Within r2SCAN+rVV10, a single W adatom on a single pseudomorphic layer of Pd on Ru(0001) (remark: this method missed its lab check on metal adatoms; functionals disagree on its spin; the added element's arrangement is assumed) is found to have an adatom binding energy relative to the free atom (negative = bound) of -3.865 eV.
Within r²SCAN, a free-standing (0001) slab, 4.97 nm thick, of WC (tungsten carbide) (P-6m2, No. 187) (35 atomic planes, both outermost planes W, [1-100] transport at 300 K) (remark: not checked against measurements) is found to have a ballistic conductance per unit width of 18.4 G₀/nm, a G_ballistic/A of 0.287 ×10¹⁵ S/m², a Sharvin conductance per unit area relative to the bulk value of 1.09 and a σ/σ_bulk (same constant τ) of 1.06.
Within ωB97X-D3(BJ), gaseous MoF2(NH2) (name: amidodifluoromolybdenum) is found to have a distance from central Mo to ligand F of 1.880 Å, a molybdenum–nitrogen distance of 1.915 Å, an angle between two Mo–F bonds of 123 ° and a θ(F–Mo–N) of 119 °.
wurtzite GaN co-doped with Mg on 4.17% of cation sites and O on 4.17% of anion sites (unstressed, disorder represented by a single Ga46Mg2N46O2 quasirandom cell) was studied in PBEsol (remark: not checked against measurements), where its squared thickness-mode coupling factor k_t² equals 1.7 %.
The etch step (*O)3ZrF + HF(g) + H2O(g) → (*O)2ZrF2···*OH + H2O(g) (HF adding across the Zr-O back bond, with H2O as the proton's relay; Zr in place of the reacting Si atom) on α-cristobalite SiO2(101) surface with 4.9 single silanols/nm² (1.63 nm² supercell) was studied in HSE06-D3(BJ)//r2SCAN+rVV10 with a ωB97M-V cluster correction (remark: not checked against measurements; a better way to the gas may need less), where its desorption energy of the gas-phase product equals 0.79 eV.
Within r²SCAN, interstitial carbon at the coincidence boundary between RuAl(110) and the Si-terminated (111) surface of 3C-SiC (A = 1.64 nm² per solute, coincidence lattice of 13:20 surface meshes, azimuthal rotation 16.1°, SiC strained by 0.8% and -1.3%) (remark: not checked against measurements; an idealized interface, with no sites tried inside the SiC; the host has moments that may be an artifact) is found to have an energy to move a solute from an interstitial site in bulk RuAl to the RuAl fracture surface (negative if bound) of -1.04 eV.
Within HSE06, a Si dangling bond (backed by two Si and one Ge, a centre of the Pb family) near the interface of SiO2/Si0.75Ge0.25(001) strained to Si (0.9 Å into the Si0.75Ge0.25 from interface 1, total charge 0, reaction: Si-H + H2O → Si-OH + H2) (remark: one path at one site in one model; an end point may not be fully relaxed; not checked against measurements) is found to have an energy of the transition state relative to the final state of 1.79 eV.
Within HSE06 (partly with r2SCAN force constants) + T-matrix and Boltzmann transport, an As_O center in bixbyite In2O3 (charge state +1, off-center As, free-carrier scattering neglected, defect concentration 1×10²⁰ cm⁻³) (remark: the same calculation in r2SCAN missed its lab check on dopants that give free carriers; the defect's scattering is probably a little low) is found to have a LTC at 300 K with a 20 nm boundary MFP of 3.12 W/mK, a LTC at 300 K with a 100 nm boundary MFP of 4.65 W/mK and a LTC at 300 K with a 1000 nm boundary MFP of 7.44 W/mK.
Within r²SCAN, Si substituting for Mo at the coincidence interface of tetragonal MoSi2(110) with β-Si3N4(0001) (Mo-site antisite 2.3 Å from the interface, one per 0.53 nm², 3:1 cell match, 29.9° rotation, Si3N4 strain 3.1% and 2.8%) (remark: not checked against measurements; an idealized interface, with no sites tried inside the Si3N4; the two sides sheared, so it depends on the coverage; the antisite atom relaxes over 1 Å off that site) is found to have an impurity segregation energy with respect to a substitutional lattice site in bulk MoSi2 (negative if bound) of -2.85 eV.
Within ωB97M-V/C-PCM//B3LYP-D4, the cleavage of the Ge–Si bond by aqueous HF2⁻ in the Ge(OH)2F-SiH3 cluster model of SiGe (3 additional explicit water molecules, 1 M etchant, associative mechanism) (remark: this method missed its lab check; the change with temperature is unreliable; B3LYP-D4 and ωB97M-V disagree, so the saddle may be misplaced; ωB97M-V's barriers for Ge and SiGe are far above those from measured etch rates) is found to have a common logarithm of the transition-state theory (TST) rate per bond per second in 1 molar etchant at 80 °C of -10.1.
A Si dangling bond (backed by two C and one N) (charge 0; spin moment 1 μB; 0.7 Å into the 4H-SiC from the interface; nearest its centre are Si at 0.0 Å, N at 1.8 Å and C at 1.9 Å) in a stack of SiO2 (nitrided) on SiC (4H polytype, (11-20) plane) was studied in PBEsol on HSE06 geometries (remark: atoms' shifts narrowly missed their lab check; one small model of the interface), where its defect-induced initial-state Si 2p CLS of a single atom at 0.0 Å from the centre of the defect equals 0.14 eV, its defect-induced initial-state N 1s CLS of a single atom at 1.8 Å from the centre of the defect equals 0.07 eV, its initial-state contribution to the defect-induced C 1s binding-energy shift ΔEB, averaged over 2 atoms at a distance of 1.9 Å from the defect center equals 0.10 eV, its initial-state contribution to the defect-induced Si 2p binding-energy shift ΔEB, averaged over 2 atoms at a distance of 3.0 Å from the defect center equals 0.01 eV, its initial-state contribution to the defect-induced Si 2p binding-energy shift ΔEB, averaged over 3 atoms at a distance of 3.1 Å from the defect center equals 0.01 eV and its initial-state contribution to the defect-induced Si 2p binding-energy shift ΔEB, averaged over 3 atoms at a distance of 3.2 Å from the defect center equals 0.00 eV.
an O vacancy in a stack of orthorhombic Hf0.5Zr0.5O2 between W(001) electrodes with 6.0 more O per nm² (mixed W/Zr site (1 W, 2 Zr), 2.1 Å from the electrode's outermost plane at interface 1, 7.5×10¹³ cm⁻²) was studied in HSE06 (remark: one site in one model; only its sign was checked against measurements), where its ΔΦB,n (> 0 when the effective work function increases) equals -0.20 eV.